## Hf5BN4 (space group I4/m, No. 87), at 6 GPa
GGA-PBEsol results
lowest optical phonon at the zone centre (negative if imaginary): 134.1 cm⁻¹

## Sn5SSeTe3 (space group Cm, No. 8)
PET-MAD-S 1.6 (machine-learned potential) results
lowest optical phonon at the zone centre (negative if imaginary): 32.89 cm⁻¹

## Cu2AlBSe4 (space group I-4), -3% uniaxial strain along [001]
HSE results
lowest optical phonon at the zone centre (negative if imaginary): 62.44 cm⁻¹

## In2Ga3NAs4 (space group R3m, No. 160)
SOGGA results
lowest optical phonon at the zone centre (negative if imaginary): 34.24 cm⁻¹